First-principles data

Calculations on the C_O substitutional defect in the TiN(001)/m-ZrO$_{2}$(010)/TiN(001) heterostructure with 5.5 O/nm² in excess (0.8 Å from the electrode's outer plane at interface 1, at a site bonded to 1 Ti + 2 Zr, 9.2×10¹³ per cm²) with HSE06 hybrid DFT (remark: one site in one model; the defect moves or rebonds away from this site; includes another atom's leaving its site; includes a wider rearrangement of the stack; its own relaxation would lower it; not checked against measurements) yield an E^f(E$_{F}$ = E$_{F}$,electrode) with atomic chemical potentials μ from graphite and molecular O$_{2}$ of 4.19 eV. With HSE06 hybrid DFT, we obtain for vacant O site in a stack of (010)-oriented monoclinic HfO$_{2}$ between TiN(001) contacts with 3.7×10¹⁴ more O atoms per cm² (9.6 Å from the electrode's outer plane at interface 2, in the monoclinic HfO2, at a site bonded to 4 Hf, 9.4×10¹³ per cm²) (remark: one site in one model; includes a wider rearrangement of the stack; not checked against measurements) a defect formation energy at the electrode Fermi level, referenced to O$_{2}$ molecules of 6.46 eV, an energy change for transferring the O from this site into the electrode in place of an inner N, which shifts towards or into the interface (negative when favourable) of 7.49 eV, a scavenging energy for moving this site's O into an existing N vacancy in the electrode (negative = favourable) of 2.66 eV and an energy change on moving this site's O atom to the closer interface (negative if energetically favorable) of 4.22 eV. With r2SCAN meta-GGA, we obtain for an O vacancy in a stack of amorphous Al2O3 between Mo(110) electrodes (2.5 Å from the electrode's outer plane at interface 2, at a site bonded to 2 Al + 1 Mo, 8.9×10¹³ per cm²) (remark: one site in one model; not checked against measurements) a defect formation energy at the electrode Fermi level, referenced to O$_{2}$ molecules of 5.71 eV, a scavenging energy for moving this site's O to an interstitial site inside the electrode (negative = favourable) of 4.95 eV and an energy change on moving this site's O atom to the closer interface (negative if energetically favorable) of 1.81 eV. With HSE06 hybrid DFT, we obtain for an O vacancy in a stack of orthorhombic Hf0.5Zr0.5O2 between W(001) electrodes (6.5 Å from the electrode's outer plane at interface 2, in the orthorhombic Hf0.5Zr0.5O2, at a site bonded to 2 Hf + 1 Zr, 7.5×10¹³ per cm²) (remark: one site in one model; includes a wider rearrangement of the stack; not checked against measurements) a defect formation energy at the electrode Fermi level, referenced to O$_{2}$ molecules of 5.69 eV, a scavenging energy for moving this site's O to an interstitial site inside the electrode (negative = favourable) of 5.74 eV and an energy change on moving this site's O atom to the closer interface (negative if energetically favorable) of 0.95 eV. Calculations on C on O's site in a stack of amorphous HfO2 between TaN(001) electrodes (2.1 Å from the electrode's outer plane at interface 1, at a site bonded to 3 Hf + 1 Ta, 8.0×10¹³ per cm²) with DFT (PBEsol) (remark: one site in one model; not checked against measurements) yield an E^f(E$_{F}$ = E$_{F}$,electrode) with atomic chemical potentials μ from graphite and molecular O$_{2}$ of 5.01 eV. Calculations on interstitial H in a stack of amorphous Al2O3 between Ru(0001) electrodes (9.0 Å from the electrode's outer plane at interface 2, in the amorphous Al2O3, 10.5×10¹³ per cm²) with r2SCAN meta-GGA (remark: one site in one model; includes a wider rearrangement of the stack; only one void was searched; not checked against measurements) yield a defect formation energy at the electrode Fermi level, referenced to H$_{2}$ molecules of -0.17 eV. Calculations on substitutional Ti_Al in the TiN(001)-electrode/a-Al$_{2}$O$_{3}$/TiN(001)-electrode stack (2.0 Å from the electrode's outer plane at interface 1, at a site bonded to 4 O, 8.6×10¹³ per cm²) with LAK (remark: one site in one model; the defect moves or rebonds away from this site; includes a wider rearrangement of the stack; not checked against measurements) yield a formation energy at the electrode's Fermi level (against hcp Ti and fcc Al) of 0.52 eV. With HSE06 hybrid DFT, we obtain for H on the O site of o-Hf$_{0.5}$Zr$_{0.5}$O$_{2}$ sandwiched between TiN(111) electrodes having 5.6 more O per nm² (1.2 Å from the electrode's outer plane at interface 2, at a site bonded to 3 Ti + 1 Zr, 6.3×10¹³ per cm²) (remark: one site in one model; run without spin; not checked against measurements) an E^f at E$_{F}$ of the metal electrode, vs. H$_{2}$ and O$_{2}$ molecules of 5.04 eV. With LAK, we obtain for interstitial H in a stack of monoclinic HfO2(010) between Mo(110) electrodes with 5.6 more O per nm² (7.8 Å from the electrode's outer plane at interface 1, in the monoclinic HfO2, 9.4×10¹³ per cm²) (remark: one site in one model; only one void was searched; not checked against measurements) a defect formation energy at the electrode Fermi level, referenced to H$_{2}$ molecules of 1.47 eV. Calculations on interstitial oxygen in an m-HfO$_{2}$(001) stack contacted on both sides by Ti$_{3}$AlC(001) electrodes (4.1 Å inside the electrode from interface 1, 7.5×10¹³ per cm²) with DFT (PBEsol) (remark: one site in one model; not checked against measurements) yield a defect formation energy at the electrode Fermi level, referenced to O$_{2}$ molecules of -4.17 eV. With LAK, we obtain for Al on Hf's site in a stack of monoclinic HfO$_{2}$(001) between TaC(001) electrodes (2.2 Å from the electrode's outer plane at interface 1, at a site bonded to 1 C + 5 O, 7.5×10¹³ per cm²) (remark: one site in one model; not checked against measurements) a ΔH$_{f}$ at the electrode Fermi level vs. fcc Al and hcp Hf of 1.14 eV. With r2SCAN meta-GGA, we obtain for interstitial H in a stack of amorphous HfO2 and amorphous SiO2 between TiN(001) electrodes with 1.7 more O per nm² (10.9 Å from the electrode's outer plane at interface 1 (with the amorphous HfO2) and 1.4 Å from the boundary between the oxides, in the amorphous HfO2, 8.6×10¹³ per cm²) (remark: one site in one model; includes a wider rearrangement of the stack; only one void was searched; not checked against measurements) a defect formation energy at the electrode Fermi level, referenced to H$_{2}$ molecules of 0.52 eV. With HSE06 hybrid DFT, we obtain for the O_N substitution in the TiN(001)/amorphous SiO$_{2}$/TiN(001) sandwich containing 1.7 extra O per nm² (4.2 Å inside the electrode from interface 2, at a site bonded to 6 Ti, 8.6×10¹³ per cm²) (remark: one site in one model; not checked against measurements) an E^f at E$_{F}$ of the metal electrode, vs. O$_{2}$ and N$_{2}$ molecules of -1.40 eV. With DFT (PBEsol), we obtain for N on O's site in a stack of amorphous HfO2 between Pt(111) electrodes (0.9 Å from the electrode's outer plane at interface 1, at a site bonded to 2 Hf + 1 Pt, 9.9×10¹³ per cm²) (remark: one site in one model; the defect moves or rebonds away from this site; includes a wider rearrangement of the stack; not checked against measurements) an E^f at E$_{F}$ of the metal electrode, vs. N$_{2}$ and O$_{2}$ molecules of 2.77 eV. With DFT (PBEsol), we obtain for W-site Al in the W(110)/a-Al$_{2}$O$_{3}$/W(110) junction enriched in O by 6.2 atoms/nm² (in the electrode's outer plane at interface 1, at a site bonded to 2 O + 6 W, 8.8×10¹³ per cm²) (remark: one site in one model; includes a wider rearrangement of the stack; not checked against measurements) a formation energy at the electrode's Fermi level (against fcc Al and bcc W) of -0.72 eV. With HSE06 hybrid DFT, we obtain for interstitial O in a stack of monoclinic HfO2(010) between W(110) electrodes with 5.6 more O per nm² (3.5 Å inside the electrode from interface 1, 9.4×10¹³ per cm²) (remark: one site in one model; includes a wider rearrangement of the stack; not checked against measurements) a defect formation energy at the electrode Fermi level, referenced to O$_{2}$ molecules of 0.56 eV.